First-principles data

Crystal & Case & Method & Remark & C_Q(¹⁷O) [MHz] & EFG asymmetry parameter η \\
\hline
amorphous InGaZnO4 of low density (5.53 g/cm³) & O atom (bonded to 1 In, 2 Ga and 1 Zn; 2.70 Å from the defect) at interstitial H (charge +1; as a hydroxyl; nearest metals Zn at 2.3 Å, Ga at 2.4 Å, Zn at 2.8 Å, Zn at 2.9 Å and Zn at 3.1 Å) & r2SCAN & such values missed their lab check; a learned potential made the glass & -3.93 & 0.38 \\